DFT results

We ran PBEsol on YAlCO in R-3m and found that its volume is 13.2 Å³/atom.